{"formula": "RbVBrCl₄", "sg": "C2/m", "xc": "r2SCAN+U+rVV10", "local magnetic moment on V [Bohr magnetons]": 0.94}
{"formula": "Ca₃IrIn intermetallic", "sg": "Fmmm", "xc": "r2SCAN", "n(Ir 5d) per atom summed over filled states": 8.8, "iridium 5d band centre (filled states only, Fermi level at zero) [eV]": -1.86, "n(In 5s) per atom summed over filled states": 1.5, "indium 5s band centre (filled states only, Fermi level at zero) [eV]": -5.38, "n(In 5p) per atom summed over filled states": 3.0, "indium 5p band centre (filled states only, Fermi level at zero) [eV]": -1.52}
{"formula": "NbPd₅Pt₆ intermetallic", "sg": "Immm", "xc": "r2SCAN", "electric field gradient (EFG) Vzz at niobium nuclei [×10²¹ V/m²]": -2.05, "EFG asymmetry (Nb)": 0.57, "Nb quadrupolar coupling magnitude [MHz]": 15.8, "highest-frequency Nb NQR line [MHz]": 2.57}
{"formula": "ScCu₂Ge₂ (scandium copper germanide)", "sg": "I4/mmm", "xc": "r2SCAN", "Cu quadrupolar coupling magnitude [MHz]": 1.59, "highest-frequency Cu NQR line [MHz]": 0.795, "electric field gradient (EFG) Vzz at germanium nuclei [×10²¹ V/m²]": 3.87, "EFG asymmetry (Ge)": 0.00, "Ge quadrupolar coupling magnitude [MHz]": 18.3, "highest-frequency Ge NQR line [MHz]": 3.05}
{"formula": "CsMg4Mn6O15", "sg": "Im-3m", "xc": "r2SCAN+U", "mean atomic volume [A^3/atom]": 11.1}
{"formula": "HfZrCo2H6", "sg": "Amm2", "xc": "r2SCAN", "average Hf Bader charge [e]": 1.91, "average Zr Bader charge [e]": 1.83, "average Co Bader charge [e]": -0.24, "average H Bader charge [e]": -0.54}
{"formula": "Rb3La2NpTe6", "sg": "C2/m", "xc": "r2SCAN+rVV10 shifted to the HSE06 gap", "computed blueshift of the absorption onset from the bandgap [eV]": 0.48, "direct-transition absorption onset at α = 10 × 10⁴ cm⁻¹ [eV]": 3.35, "α_dir(589 nm) [per μm]": 0.00, "ideal solar cell efficiency for a 0.5 μm thick absorber with direct absorption only [%]": 12.5}
{"formula": "MnPt₃Ga₂ intermetallic", "sg": "C2/m", "xc": "r2SCAN", "plasma frequency ωp [eV]": 3.77, "root-mean-square Fermi velocity [×10⁵ m/s]": 6.11, "ρλ [×10⁻¹⁶ Ω m²]": 22.7, "min. plasma freq. [eV]": 2.51, "maximum plasma frequency [eV]": 4.90, "electrical resistivity times electron mean free path (ρ·λ) for transport along the best axis [×10⁻¹⁶ Ω m²]": 14.7}
{"formula": "NiPdPtIn intermetallic", "sg": "F4̄3m", "xc": "r2SCAN", "DOS(EF) (with SOC) [per eV per atom]": 0.60}
{"formula": "Na₄U₃HfN₈ (sodium uranium hafnium nitride)", "sg": "R3̄m", "xc": "r2SCAN", "me* [m_0]": 20.00}
{"formula": "UWO₅ (uranium tungsten oxide)", "sg": "P222₁", "xc": "r2SCAN+U", "n(U 6d) per atom summed over filled states": 1.5, "band center ε_6d − E_VBM of occupied U states [eV]": -5.41, "n(U 5f) per atom summed over filled states": 2.5, "band center ε_5f − E_VBM of occupied U states [eV]": -2.80, "n(W 5d) per atom summed over filled states": 3.3, "band center ε_5d − E_VBM of occupied W states [eV]": -5.31}
{"formula": "C₇H₉BrCuN", "sg": "C2/c", "xc": "r2SCAN+rVV10", "n(C 2p) per atom summed over filled states": 2.7, "band center ε_2p − E_VBM of occupied C states [eV]": -6.23, "n(Br 4p) per atom summed over filled states": 5.6, "band center ε_4p − E_VBM of occupied Br states [eV]": -3.69}
{"formula": "Hf₅TaN₆ (hafnium tantalum nitride)", "sg": "C2/m", "xc": "r2SCAN", "bulk resistivity times mean free path along the axis where the product is largest [×10⁻¹⁶ Ω m²]": 9.47}
{"formula": "Hg₃AsSe₄Br", "sg": "P6₃mc", "xc": "r2SCAN+rVV10", "electric field gradient (EFG) Vzz at arsenic nuclei [×10²¹ V/m²]": -13.6, "EFG asymmetry (As)": 0.00, "As quadrupolar coupling magnitude [MHz]": 102, "highest-frequency As NQR line [MHz]": 51.1, "electric field gradient (EFG) Vzz at bromine nuclei [×10²¹ V/m²]": 0.59, "EFG asymmetry (Br)": 0.00}
{"formula": "C30H28N2O14Zn3", "sg": "P-1", "xc": "r2SCAN+rVV10", "me* at 8° from [110] [m_0]": 13}
{"formula": "Ni3Cu3Zn2B", "sg": "P-62m", "xc": "r2SCAN", "n(B 2p) per atom summed over filled states": 2.8, "boron 2p band centre (filled states only, Fermi level at zero) [eV]": -4.74}
{"formula": "K2PuCl5", "sg": "Pnma", "xc": "r2SCAN+U", "spontaneous magnetization [T]": 0.26}
{"formula": "Ba2InGa4Al3", "sg": "P-4m2", "xc": "r2SCAN", "plasma frequency ωp [eV]": 4.18, "root-mean-square Fermi velocity [×10⁵ m/s]": 8.21, "ρλ [×10⁻¹⁶ Ω m²]": 25.0, "min. plasma freq. [eV]": 2.29, "maximum plasma frequency [eV]": 4.86, "electrical resistivity times electron mean free path (ρ·λ) for transport along the best axis [×10⁻¹⁶ Ω m²]": 19.0}
{"formula": "La₂Pt₄Si₃Sb", "sg": "P4̄m2", "xc": "r2SCAN", "DOS(EF) (with SOC) [per eV per atom]": 0.52}
{"formula": "NaCu4S4", "sg": "P-3m1", "xc": "r2SCAN", "average Bader volume of Na [Å3]": 8.8, "average Bader volume of Cu [Å3]": 13.5, "average Bader volume of S [Å3]": 22.0}
{"formula": "SmIrSi₃ (samarium iridium silicide)", "sg": "I4mm", "xc": "r2SCAN", "real part of the relative permittivity at 633 nm": 1.2, "optical dielectric constant (imaginary part, 633 nm)": 25}
{"formula": "Tl2SnO3", "sg": "Pnma", "xc": "r2SCAN + spin-orbit coupling", "valence-band spin splitting [meV]": 0.00, "spin-splitting coefficient αVB [eV Å]": 0.00, "CB spin splitting [meV]": 0.00, "conduction-band spin-splitting coefficient α [eV Å]": 0.00}
{"formula": "SrPd₆Ga₁₂ intermetallic", "sg": "R3̄m", "xc": "r2SCAN", "Pd quadrupolar coupling magnitude [MHz]": 15.2, "highest-frequency Pd NQR line [MHz]": 4.28}
{"formula": "CaNb₃S₆ (calcium niobium sulfide)", "sg": "P6₃22", "xc": "r2SCAN", "bulk resistivity times mean free path along the axis where the product is largest [×10⁻¹⁶ Ω m²]": 139}
{"formula": "C₁₂H₂₈N₆NiO₆", "sg": "P1̄", "xc": "r2SCAN+rVV10", "shortest N–H distance [angstrom]": 1.01, "shortest H–C distance [angstrom]": 1.09, "shortest N–O distance [angstrom]": 1.24, "shortest C–O distance [angstrom]": 1.42, "shortest N–C distance [angstrom]": 1.47, "shortest N–Ni distance [angstrom]": 2.05}
{"formula": "Ca2SnAs2", "sg": "P4/mbm", "xc": "r2SCAN+rVV10", "real part of the relative permittivity at 633 nm": 3.1, "optical dielectric constant (imaginary part, 633 nm)": 17}
{"formula": "K3OCl", "sg": "Pnma", "xc": "r2SCAN+rVV10", "shortest K–O distance [angstrom]": 2.59, "shortest K–Cl distance [angstrom]": 3.15}
{"formula": "YMgSi (yttrium magnesium silicide)", "sg": "Pnma", "xc": "r2SCAN", "average Y Bader charge [e]": 1.49, "average Mg Bader charge [e]": 1.45, "average Si Bader charge [e]": -2.94}
{"formula": "Sc₄Ru₂GaSn intermetallic", "sg": "R3̄m", "xc": "r2SCAN", "plasma frequency ωp [eV]": 3.88, "root-mean-square Fermi velocity [×10⁵ m/s]": 4.80, "ρλ [×10⁻¹⁶ Ω m²]": 16.7, "min. plasma freq. [eV]": 3.86, "maximum plasma frequency [eV]": 3.93, "electrical resistivity times electron mean free path (ρ·λ) for transport along the best axis [×10⁻¹⁶ Ω m²]": 16.6}
{"formula": "Ba₂Au₄InSn₃ intermetallic", "sg": "P4̄m2", "xc": "r2SCAN", "L* value": 79, "CIE 1976 a* coordinate": 3, "color parameter b*": 4, "chroma C*": 5}
{"formula": "Tl₂Sn₂S₃ (thallium tin sulfide)", "sg": "C2/c", "xc": "r2SCAN+rVV10", "average Tl Bader charge [e]": 0.54, "average Sn Bader charge [e]": 0.98, "average S Bader charge [e]": -1.01}
{"formula": "Ti₅Ge₂As₂", "sg": "Cmce", "xc": "r2SCAN", "mean atomic volume [A^3/atom]": 16.2}